{"compound": "VCl2", "space_group": "C2/m", "system": "+2.25% biaxial strain in the (001) plane", "method": "PET-OMat-S+D3(BJ) (machine-learned potential)", "remark": "doubtful: it relaxed to a cell whose proportions differ from the given one's by over 8%", "strain energy [meV/atom]": 5.637, "average of the two in-plane principal stresses (tension taken as positive) [GPa]": 1.944}
{"compound": "ordered RuGe0.25Si0.75", "space_group": "R3, rhombohedral", "system": "biaxially strained by +1% in the (0001) plane", "method": "DFT-PBEsol", "strain energy [meV/atom]": 3.668, "average of the two in-plane principal stresses (tension taken as positive) [GPa]": 4.350}
{"compound": "N8 Nb1 Ti7", "space_group": "C2/m, monoclinic", "system": "under uniaxial strain of +2% in the [100] direction, other dimensions fixed", "method": "PET-OMAD-S (machine-learned potential)", "strain energy [meV/atom]": 4.889, "stress along the uniaxial loading direction (positive for tension) [GPa]": 8.079}
{"compound": "ordered MgS0.25Te0.75", "space_group": "P-4m2, tetragonal", "system": "under biaxial strain of +1.5% in the (001) plane, other dimensions fixed", "method": "PET-OMat-S (machine-learned potential)", "strain energy [meV/atom]": 3.548, "average of the two in-plane principal stresses (tension taken as positive) [GPa]": 1.179}
{"compound": "Pb1 Se1 Sn1 Te1", "space_group": "P4/mmm, tetragonal", "system": "uniaxially strained by +1.5% along [001]", "method": "PET-OMAD-S (machine-learned potential)", "strain energy [meV/atom]": 2.375, "stress along the uniaxial loading direction (positive for tension) [GPa]": 1.638}
{"compound": "tetragonal rutile tin(IV) oxide", "system": "biaxially strained by +2% in the (001) plane", "method": "rigid-ion Morse (force field)", "strain energy [meV/atom]": 11.77, "average of the two in-plane principal stresses (tension taken as positive) [GPa]": 7.617}
{"compound": "Pd1 Si2 Ti1", "space_group": "Pmc2_1, orthorhombic", "system": "biaxially strained by +1% in the (010) plane", "method": "PET-MAD-S 1.6 (machine-learned potential)", "strain energy [meV/atom]": 1.183, "average of the two in-plane principal stresses (tension taken as positive) [GPa]": 1.321}
{"compound": "Bi1 Na1 Te2", "space_group": "I4_1/amd, tetragonal", "system": "+2.25% shear, axes [110] and [001]", "method": "DFT-r2SCAN", "remark": "doubtful: the cells may differ in a second way, such as a distortion that only some of them made, so their differences needn't come from the stated change", "strain energy [meV/atom]": -5.071, "stress in shear [GPa]": 0.076}
{"compound": "Ag2 Nb1 O6 Ta1", "space_group": "R3, rhombohedral", "system": "biaxially strained by +1.2% in the (0001) plane", "method": "PET-MAD-S 1.6 (machine-learned potential)", "strain energy [meV/atom]": 2.670, "average of the two in-plane principal stresses (tension taken as positive) [GPa]": 2.877}
{"compound": "gallium monoselenide (GaSe)", "space_group": "I4/mcm, tetragonal", "system": "uniaxially strained by +1.2% along [110]", "method": "DFT-r2SCAN", "strain energy [meV/atom]": 0.342, "stress along the uniaxial loading direction (positive for tension) [GPa]": 0.536}
{"compound": "Al2 N1 P1", "space_group": "R3m, rhombohedral", "system": "uniaxially strained by -0.8% along [1-100]", "method": "r2SCAN+D3(BJ)-ATM", "strain energy [meV/atom]": 0.513, "stress along the uniaxial loading direction (positive for tension) [GPa]": -1.419}
{"compound": "ordered HgS0.2Se0.8", "space_group": "R3m, rhombohedral", "system": "uniaxially strained by -1% along [0001]", "method": "DFT-PBEsol", "strain energy [meV/atom]": 0.539, "stress along the uniaxial loading direction (positive for tension) [GPa]": -0.590}
{"compound": "Ba1 Pt5", "space_group": "P6/mmm, hexagonal", "system": "biaxially strained by -1.5% in the (0001) plane", "method": "DFT-r2SCAN", "remark": "doubtful", "strain energy [meV/atom]": 6.811}
{"compound": "CuAu-ordered Al0.5Ga0.5As", "space_group": "P-4m2, tetragonal", "system": "biaxially strained by +1.5% in the (110) plane", "method": "PBE+D3", "strain energy [meV/atom]": 3.431, "average of the two in-plane principal stresses (tension taken as positive) [GPa]": 1.545}
{"compound": "Mo1 Se4 Ta1", "space_group": "P-3m1, trigonal", "system": "biaxially strained by +0.75% in the (0001) plane", "method": "PBE+D3(BJ)", "strain energy [meV/atom]": 1.372, "average of the two in-plane principal stresses (tension taken as positive) [GPa]": 1.555}
{"compound": "chalcopyrite ZnSiAs2", "space_group": "I-42d", "system": "-1% biaxial strain in the (001) plane", "method": "PET-OMat-S (machine-learned potential)", "strain energy [meV/atom]": 1.562, "average of the two in-plane principal stresses (tension taken as positive) [GPa]": -1.142}
{"compound": "Co4Al3Si", "space_group": "R3", "system": "+1.6% biaxial strain in the (0001) plane, other dimensions held", "method": "DFT-PBEsol", "remark": "doubtful", "strain energy [meV/atom]": 7.582, "average of the two in-plane principal stresses (tension taken as positive) [GPa]": 6.386}
{"compound": "Fe2CoPd2Ni", "space_group": "Amm2", "system": "+3% uniaxial strain along [010]", "method": "EAM (force field)", "strain energy [meV/atom]": 3.055, "stress along the uniaxial loading direction (positive for tension) [GPa]": 2.706}
{"compound": "Co7 Mo3 Nb2 W1", "space_group": "R3m, rhombohedral", "system": "biaxially strained by -0.75% in the (11-20) plane", "method": "MACE-MPA-0 (machine-learned potential)", "strain energy [meV/atom]": 1.770, "average of the two in-plane principal stresses (tension taken as positive) [GPa]": -2.938}
{"compound": "SiGe", "space_group": "Iba2", "system": "+1.2% biaxial strain in the (001) plane", "method": "MACE-MPA-0 (machine-learned potential)", "strain energy [meV/atom]": 2.401, "average of the two in-plane principal stresses (tension taken as positive) [GPa]": 1.596}
{"compound": "O3-NaRhO2", "system": "biaxially strained by -0.75% in the (0001) plane", "method": "DFT-PBEsol", "strain energy [meV/atom]": 1.286, "average of the two in-plane principal stresses (tension taken as positive) [GPa]": -2.327}
{"compound": "cubic strontium difluoride", "system": "biaxially strained by -2% in the (110) plane", "method": "PBE+D3(BJ)+SOC", "strain energy [meV/atom]": 5.438, "average of the two in-plane principal stresses (tension taken as positive) [GPa]": -2.752}
{"compound": "Cd2 Hg3 S3 Te3 Zn1", "space_group": "Cm, monoclinic", "system": "biaxially strained by -1% in the (001) plane", "method": "Stillinger-Weber (force field)", "strain energy [meV/atom]": 1.907, "average of the two in-plane principal stresses (tension taken as positive) [GPa]": -1.084}
{"compound": "copper indium selenide (CuInSe2)", "space_group": "P-4m2, tetragonal", "system": "under biaxial strain of +2% in the (001) plane, other dimensions fixed", "method": "rSCAN", "strain energy [meV/atom]": 7.021, "average of the two in-plane principal stresses (tension taken as positive) [GPa]": 2.449}
{"compound": "Ge1 N4 Si1 Zn2", "space_group": "Pc, monoclinic", "system": "biaxially strained by -3% in the (010) plane", "method": "DFT-PBEsol", "remark": "doubtful", "strain energy [meV/atom]": 25.41}
{"compound": "MgZnO2", "space_group": "R3m", "system": "+0.5% biaxial strain in the (0001) plane", "method": "DFT-PBE", "strain energy [meV/atom]": 0.397, "average of the two in-plane principal stresses (tension taken as positive) [GPa]": 1.220}
{"compound": "ordered W0.5Mo0.5Te2", "space_group": "P-6m2, hexagonal", "system": "uniaxially strained by +0.8% along [1-100]", "method": "vdW-DF-cx", "strain energy [meV/atom]": 0.748, "stress along the uniaxial loading direction (positive for tension) [GPa]": 1.158}
{"compound": "ordered W0.5Mo0.5", "space_group": "Cmme, orthorhombic", "system": "biaxially strained by -0.8% in the (001) plane", "method": "DFT-r2SCAN", "remark": "doubtful", "strain energy [meV/atom]": 3.067}
{"compound": "wurtzite cadmium(II) telluride", "space_group": "P6_3mc, hexagonal", "system": "uniaxially strained by -0.5% along [0001]", "method": "PBE+D3(BJ)", "strain energy [meV/atom]": 0.137, "stress along the uniaxial loading direction (positive for tension) [GPa]": -0.254}
{"compound": "Na2 Nb1 O6 Ta1", "space_group": "Amm2, orthorhombic", "system": "uniaxially strained by +2.4% along [010]", "method": "MACE-MPA-0 (machine-learned potential)", "strain energy [meV/atom]": 3.950, "stress along the uniaxial loading direction (positive for tension) [GPa]": 3.994}
{"compound": "K4SbTaO6", "space_group": "P3", "system": "-4.5% uniaxial strain along [0001], other dimensions held", "method": "SevenNet-l3i5+D3(BJ) (machine-learned potential)", "strain energy [meV/atom]": 14.67, "stress along the uniaxial loading direction (positive for tension) [GPa]": -6.526}
{"compound": "cubic lanthanum sesquioxide", "space_group": "Ia-3, cubic", "system": "biaxially strained by +2.4% in the (111) plane", "method": "DFT-PBEsol", "strain energy [meV/atom]": 11.85, "average of the two in-plane principal stresses (tension taken as positive) [GPa]": 4.279}